Simulation summary

formula & case & functional & result \\
\hline
isolated neutral Ni–As diatomic system & unrestricted formalism, lowest electronic state obtained & scalar-relativistic r2SCAN & expectation value of S² at a separation of 1.2 Å 3.76; expectation value of S² at a separation of 1.3 Å 3.76; expectation value of S² at a separation of 1.4 Å 0.76; expectation value of S² at a separation of 1.5 Å 0.76; expectation value of S² at a separation of 1.6 Å 0.76; expectation value of S² at a separation of 1.8 Å 0.77 \\
isolated neutral Xe–W diatomic system & unrestricted formalism, lowest electronic state obtained & scalar-relativistic r2SCAN & expectation value of S² at a separation of 0.9 Å 2.01; expectation value of S² at a separation of 1 Å 2.01; expectation value of S² at a separation of 1.1 Å 2.02; expectation value of S² at a separation of 1.2 Å 2.02; expectation value of S² at a separation of 1.3 Å 2.01; expectation value of S² at a separation of 1.4 Å 0.00 \\